First-principles data

aluminum arsenide (AlAs), titanium on the aluminum site, N↑ − N↓ equivalent to 0 μB at q = +1 and 1 μB at q = 0
functional: HSE06
remark: such values missed their lab check
emission FWHM at 0 K for electron capture in charge state +1: 0.17 eV
PL FWHM (0 K, hole capture, initial charge 0): 0.17 eV

amorphous Ga-Zn-O with Ga:Zn = 1:5, Ga atom (neighbours O at 1.81, 1.82, 1.86 and 1.88 Å; nearest metal Zn at 2.87 Å; 4.73 Å from the defect) at an O vacancy holding one H (charge 0; as H on metal; the missing O was bonded to 1 Ga and 2 Zn; nearest metals Ga at 1.8 Å, Zn at 1.9 Å, Zn at 1.9 Å, Zn at 3.2 Å and Zn at 3.3 Å)
functional: HSE06 on r²SCAN geometries
remark: a learned potential made the glass; it may ionize in a larger cell; this form is never the stable one in HSE06
l = 0 component of the spin population in the atom's PAW augmentation sphere: 0.002 electrons
p-orbital spin population in the atom's PAW sphere: 0.001 electrons
d spin density integrated over the atom's PAW sphere: 0.001 electrons

clean TiN(100) surface, Si atom (in I3Si; bonded to 3 I, and to Ti of the surface) of reacted SiI4 (split into I3Si (on Ti) and I (on Ti)), areal coverage of 0.86 per square nanometer
functional: RPBE ΔSCF on r²SCAN+rVV10 geometries
remark: not checked against measurements; other products may be lower
shift in Si 2p3/2 core ionisation energy (binding energy plus adsorbate-free surface work function) relative to silicon attached to 4 I in SiI4 gas: -4.92 eV

germanium-silicon bond oxidation by an aqueous etchant of H2O2 plus NH3 in the GeH(OH)2-SiH3 cluster used to model SiGe, stepwise oxidation mechanism, with 3 additional explicit waters, etchant as a preformed complex at 1 M
functional: ωB97M-V/SMD//B3LYP-D4
remark: this method missed its lab check; ωB97M-V's barriers for Ge and SiGe are far above those from measured etch rates
Gibbs energy of activation at 25 °C taken as the largest increase from the reactants or any preceding minimum: 53.3 kJ mol⁻¹
log10 of the per-bond transition state theory rate in s⁻¹ at 25 °C with 1 M preformed etchant complex: 3.5

As dangling bond (back-bonds to one As, one Ga and one In) near Al2O3 on In0.5Ga0.5As(001) with an As-terminated surface, 1.4 Å into the In0.5Ga0.5As from interface 2, the lower As-terminated (001) face of In0.5Ga0.5As against Al2O3, total charge 0, reaction: As-H + H′2 → As-H′ + HH′
functional: r2SCAN
remark: one path at one site in one model; an end point may not be fully relaxed; the path dips below its start; not checked against measurements
energy of the initial state with respect to a lone neutral passivated site and a free H2 molecule: 0.15 eV

amorphous multicomponent oxide with In, Ga and Zn cations in a mole ratio of 3:1:2, O atom (of a hydroxyl; neighbours Ga at 1.92 Å (which has 4 O), Zn at 2.21 Å (3 O), In at 2.23 Å (6 O); H at 1.007 Å; 1.01 Å from the defect) at interstitial H (charge -1; as a hydroxyl; nearest metals Ga at 2.3 Å, Zn at 2.6 Å, In at 2.7 Å, Ga at 2.8 Å and In at 2.8 Å)
functional: HSE06 ΔSCF on r²SCAN geometries
remark: a learned potential made the glass; it may ionize in a larger cell; metals trap two of the electrons, and in HSE06 such forms are almost never as stable as charge +1; without the cell's charged background, about 0.2 eV higher per unit of positive charge
O 1s binding energy relative to the average for oxygen in the defect-free film: 1.75 eV

amorphous In-Ga-O with In:Ga = 3:1, In atom (bonded to 6 O; 3.89 Å from the defect) at an O vacancy holding two H (charge 0; as two H on metals; the missing O was bonded to 3 In and 1 Ga; nearest metals Ga at 2.1 Å, In at 2.2 Å, In at 2.2 Å, In at 2.3 Å and In at 3.6 Å)
functional: r2SCAN
remark: such values missed their lab check, which had only other elements; a learned potential made the glass
¹¹⁵In quadrupole coupling C_Q (eQV_zz/h): 101 MHz
η (EFG): 0.14

a-In2O3, In atom (bonded to 5 O; to 6 O without the defect; 2.89 Å from the defect) at an O vacancy holding two H (charge +2; as one H on metal and a hydroxyl; the missing O was bonded to 3 In; nearest metals In at 2.2 Å, In at 2.3 Å, In at 2.4 Å, In at 3.2 Å and In at 3.2 Å)
functional: LAK on r²SCAN geometries
remark: such values missed their lab check, which had only other elements; a learned potential made the glass
¹¹⁵In quadrupole coupling C_Q (eQV_zz/h): -329 MHz